1. Pt₆Ni₅P (001) surface (space group Immm), 11.5 Å slab: BEEF-vdW electronic DOS in a window of about ±0.2 eV centered on the Fermi energy 1.287 states/eV per atom, spin polarization ratio near the Fermi energy -46.95 %, highest spin magnetic moment among all atomic sites 0.795 Bohr magnetons
2. CsLiCd₃O₄ (space group Cm), V(Cd)⁰ (site 3 of 3), 27-atom supercell: HISS theoretical largest spacing between adjacent energy levels near the Fermi level 1.655 eV, theoretical energy of the lowest unoccupied state relative to the highest occupied state 0.121 eV, net spin magnetisation per cell 2 Bohr magnetons, highest spin magnetic moment among all atomic sites 0.484 Bohr magnetons
3. ordered PbS₀.₅Te₀.₅ (001) surface (space group C2/m), 14.3 Å slab: PET-MAD-S 1.6 (machine-learned potential) surface energy σ 0.27 J/m^2
4. Pt2PdZn4 (space group I4/mmm), neutral Zn-on-Pt antisite, 28-atom cell: r²SCAN electronic DOS in a window of about ±0.4 eV centered on the Fermi energy 0.274 states/eV per atom
5. Tl₂ZrSe₃ (010) surface (space group P2₁/m), 8.0 Å slab: LDA ionization energy 5.53 eV
6. H₂MnPCO₆ (space group C2/m), Si(P), 1/4 substitution: r²SCAN (remark: doubtful) substitution energy -0.33 eV
7. TiVO₄ (space group Imm2): HSE06 theoretical Eg 1.09 eV
8. NbWIrO9 (space group P3), neutral Nb interstitial, 36-atom cell, from the pure elements: PBEsol defect formation energy -7.86 eV
9. YScPd₂ (110) surface (space group Fm-3m), 4.8 Å slab: vdW-DF3-opt1 (remark: doubtful: it includes the strain energy of another functional's geometry) surface energy σ 1.19 J/m^2
10. NbRuGe (11-20) surface (space group P-6m2), 4.2 Å slab: HSE12 (remark: doubtful: it includes the strain energy of another functional's geometry) surface energy σ 2.35 J/m^2
11. Cs₂CdGeTe₄ (100) surface (space group I-42m), 18.0 Å slab: r²SCAN ionization energy 5.31 eV
12. scheelite-type BaWO₄, Zr(W), 1/8 substitution: OFR2 (remark: doubtful: it includes the strain energy of another functional's geometry) substitution energy 2.57 eV
13. Ti4AuZnC2 (space group P-6m2), (11-20) surface, 6.1 Å film: r²SCAN+SOC (remark: doubtful: it includes the strain energy of another functional's geometry) surface energy σ 2.14 J/m^2
14. K₂H₆CoP₂O₈ (space group C2/m), V(H)⁰ (next to 1 O), 38-atom supercell: BLYP (remark: doubtful) theoretical largest spacing between adjacent energy levels near the Fermi level 2.093 eV
15. Fe₃Al₄ (space group C2/m): PET-OMat-S (machine-learned potential) modulus of rigidity (Hill average) 69.58 GPa, E_Hill 176.4 GPa, ν_VRH 0.268
16. CoHfF6 (space group Fm-3m): r²SCAN a 8.028 angstrom
17. PbFCl-type GdOCl (100) surface, 5.8 Å slab: PBEsol total magnetic moment per atom 2.33 Bohr magnetons per atom
18. RuZn₂Si, (10-10) thin film, thickness ≈ 10 Å, indices referred to the ordered cell, Co substituted for the outermost Ru: r²SCAN vacuum work function 4.27 eV
19. MgVN2 (space group R-3m), (11-20) surface, 4.3 Å film: LDA vacuum work function 3.81 eV
20. BaAgBiS3 (space group P21/m): PBEsol (remark: without LO-TO splitting) highest phonon wavenumber at q = 0 (without LO–TO splitting) 260 cm^-1
21. Ti₅MoC₄Si₂ (space group P3m1): r²SCAN a 3.069 angstrom, cell parameter along the c axis 17.54 angstrom
22. hexagonal Ta₂N (space group P-31m): SG4 electronic DOS in a window of about ±0.4 eV centered on the Fermi energy 0.373 states/eV per atom
23. SrCa₅Se₆ (010) surface (space group C2/m), 12.6 Å slab: r²SCAN+D3(BJ) theoretical Eg 2.15 eV
24. BaLaNO (space group R3m), (11-20) surface, 5.7 Å film: HSE06 electron affinity 1.21 eV
25. V₂O₅ (space group P2₁/c), N(O) (site 3 of 3), 10% N-doped: vdW-DF2 net spin magnetisation per cell 1 Bohr magnetons, highest spin magnetic moment among all atomic sites 0.734 Bohr magnetons
26. Pb8S5Se3 (space group P2/m), Br substituting for Se (site 1 of 2), 1 in 6: PET-OMat-S (machine-learned potential) substitution energy -0.18 eV
27. CoNiInSb (100) surface (space group P2₁), 19.4 Å slab: r²SCAN-L electronic DOS in a window of about ±0.2 eV centered on the Fermi energy 0.648 states/eV per atom
28. Cu₄Zn₃Al₂ (10-10) surface (space group P-3m1), 14.3 Å slab: r²SCAN (remark: doubtful: the cells may differ in a second way, such as a distortion that only some of them made, so their differences needn't come from the stated change) average distance from each atom to its closest neighbor 2.510 angstrom, film thickness measured between the outermost atomic centers 12.51 angstrom, shortest interatomic distance d_min 2.457 angstrom
29. Rb2Na3Br5 (space group C2/m): DD-RSH-CAM theoretical largest spacing between adjacent energy levels near the Fermi level 7.261 eV, theoretical energy of the lowest unoccupied state relative to the highest occupied state 7.261 eV
30. Au₃Ag₃Al₂ (space group P-62m), Cu(Au), 1/9 substitution: PBEsol substitution energy 0.43 eV
31. Ca₂PtAu (010) surface (space group Amm2), 5.8 Å slab: LDA (remark: doubtful: it includes the strain energy of another functional's geometry) surface energy σ 1.09 J/m^2
32. Ba₂AgO₃ (space group Immm), Pb(Ag), 20% Pb-doped: r²SCAN electronic DOS in a window of about ±0.4 eV centered on the Fermi energy 0.123 states/eV per atom